r²SCAN predicts that HfO2 (Pca21) (-2% uniaxial strain along [010]) has an energy relative to the unstrained structure of 4.883 meV atom⁻¹ and a stress along the uniaxial loading direction (positive for tension) of -6.791 GPa.